N on Si's site with added H near the interface of HfO2 on Si(001) (1.8 Å into the Si from interface 1, the upper (001) face of Si against HfO2) was studied in r2SCAN (remark: one site in one model; one charge is only metastable; the passivant doesn't stay bonded at the defect; includes a wider rearrangement of the stack; the same calculation in HSE06 missed its lab check), where its (+2/+1) charge transition level above the Si VBM equals -0.16 eV.
Within r2SCAN, an O atom (bonded to 1 Ga and 3 Zn; 3.65 Å from the defect) at interstitial H (charge -1; as H on metal; nearest metals Zn at 1.6 Å, Ga at 1.8 Å, In at 2.8 Å, In at 3.1 Å and In at 3.3 Å) in amorphous In-Ga-Zn oxide (In:Ga:Zn = 2:1:2) (remark: not checked against measurements; a learned potential made the glass; usually not the lowest form at this charge; without the cell's charged background, about 0.2 eV higher per unit of positive charge; with the core hole its sign may differ) is found to have an O 1s XPS binding energy shift (initial-state approximation) referenced to the mean of all O sites in the defect-free film of -0.21 eV and an initial-state oxygen 1s core-electron binding energy minus that of the same atom without the defect of -0.69 eV.
Within r2SCAN on r2SCAN+rVV10 geometries, the reaction Si-O + H2S → Si-SH + H-O of one molecule with one Si-O bond in amorphous Si28B6P4O75 (BPSG, 3 B : 2 P : 14 Si) (representative scissile bond of 1.62 Å, attacked Si center 4-fold coordinated by O, departing O 2-fold by Si with a bond angle of 143°) (remark: barely checked against measurements; the glass is a bond-switching model; probably about 0.2 eV too low, to judge by coupled cluster on molecules) is found to have an energy of the activated complex relative to the free gas and the bare glass of 2.44 eV and an Ea (from the molecule's lowest state next to the bond) of 1.72 eV.
Within r2SCAN, a Be_Ga-V_Sb pair in cubic GaSb (charge +2, C3v symmetry, local vibrational mode: the highest of 2, 2-fold degenerate) is found to have a harmonic vibrational wavenumber of 518 1/cm and a harmonic vibrational frequency (64-site supercell, single k-point) of 520 1/cm.